DD-PBE0 on HSE06 geometries gives As_Zn in wurtzite zinc oxide in #186 (charge +2, spin 1/2, about C3v symmetry, nucleus: Zn with 4 O at 1.93 to 2.09 Å, 3.33 Å from the atom with the most spin, mean of 6 alike) (remark: this charge is never the stable one; the isotropic part lacks core polarization) an isotropic ⁶⁷Zn hyperfine coupling a of 6.64 MHz and an axial ⁶⁷Zn hyperfine coupling b (A∥ = a + 2b) of 0.65 MHz.
PBEsol on HSE06 geometries gives Zn_Ga in IGZO in #10 (Ga and Zn ordered in rows, charge +1, spin 1, about Cs symmetry, nucleus: Zn with 4 O at 1.94 to 1.99 Å, 2.47 Å from the atom with the most spin, mean of 2 alike) (remark: the isotropic part lacks core polarization) an isotropic ⁶⁷Zn hyperfine coupling a of -7.67 MHz and an axial ⁶⁷Zn hyperfine coupling b (A∥ = a + 2b) of 2.41 MHz.